Calculated properties

r2SCAN+rVV10 gives SrSn2P2 (space group R-3m, #166) a colour CIELAB (L*) of 72, a colour CIELAB (a*) of 0.00, a colour CIELAB (b*) of -6 and a colour CIELAB (C*) of 6.
DFT-r2SCAN predicts that Y2Ir2Zn (space group C2/c, #15) has a colour CIELAB (L*) of 75, a colour CIELAB (a*) of 1, a colour CIELAB (b*) of 1 and a colour CIELAB (C*) of 1.
DFT-r2SCAN gives Hf2RuB2 (space group P4/mbm, #127) a colour CIELAB (L*) of 78, a colour CIELAB (a*) of 0.00, a colour CIELAB (b*) of 5 and a colour CIELAB (C*) of 5.
DFT-r2SCAN gives Zr2GaAl2 (space group Fdd2, #43) a colour CIELAB (L*) of 76, a colour CIELAB (a*) of 1, a colour CIELAB (b*) of 1 and a colour CIELAB (C*) of 1.
DFT-r2SCAN predicts that Sc4Pd3 (space group R-3m, #166) has a colour CIELAB (L*) of 75, a colour CIELAB (a*) of 1, a colour CIELAB (b*) of 25 and a colour CIELAB (C*) of 25.
r2SCAN+rVV10 predicts that Pt3GeBi5 (space group P31m, #157) has a colour CIELAB (L*) of 83, a colour CIELAB (a*) of -2, a colour CIELAB (b*) of 1 and a colour CIELAB (C*) of 2.
DFT-r2SCAN predicts that LaMg2Au2Zn2 (space group R-3m, #166) has a colour CIELAB (L*) of 78, a colour CIELAB (a*) of 2, a colour CIELAB (b*) of 5 and a colour CIELAB (C*) of 6.
DFT-r2SCAN gives Mg5ZnIn8 (space group I-4, #82) a colour CIELAB (L*) of 93, a colour CIELAB (a*) of 0.00, a colour CIELAB (b*) of -1 and a colour CIELAB (C*) of 1.
DFT-r2SCAN gives Mg4InSn5 (space group P4/mmm, #123) a colour CIELAB (L*) of 92, a colour CIELAB (a*) of -2, a colour CIELAB (b*) of 0.00 and a colour CIELAB (C*) of 2.
DFT-r2SCAN predicts that FeNiGaAl (space group F-43m, #216) has a colour CIELAB (L*) of 80, a colour CIELAB (a*) of -2, a colour CIELAB (b*) of 16 and a colour CIELAB (C*) of 16.
DFT-r2SCAN predicts that TiVRu2 (space group Fm-3m) has a colour CIELAB (L*) of 84, a colour CIELAB (a*) of -3, a colour CIELAB (b*) of 0.00 and a colour CIELAB (C*) of 3.
DFT-r2SCAN gives ScZr3Ru4 (space group R-3m, #166) a colour CIELAB (L*) of 75, a colour CIELAB (a*) of 3, a colour CIELAB (b*) of 2 and a colour CIELAB (C*) of 4.
r2SCAN+rVV10 gives IrTe2 (space group P-3m1, #164) a colour CIELAB (L*) of 72, a colour CIELAB (a*) of 1, a colour CIELAB (b*) of -6 and a colour CIELAB (C*) of 6.
DFT-r2SCAN gives SrRhC2 (space group P41, #76) a colour CIELAB (L*) of 65, a colour CIELAB (a*) of -2, a colour CIELAB (b*) of -3 and a colour CIELAB (C*) of 4.
DFT-r2SCAN gives Au2Ga2Sn (space group P63/mmc, #194) a colour CIELAB (L*) of 90, a colour CIELAB (a*) of 0.00, a colour CIELAB (b*) of -1 and a colour CIELAB (C*) of 1.
DFT-r2SCAN gives Ca2Au4InGe3 (space group P-4m2) a colour CIELAB (L*) of 73, a colour CIELAB (a*) of 7, a colour CIELAB (b*) of -2 and a colour CIELAB (C*) of 7.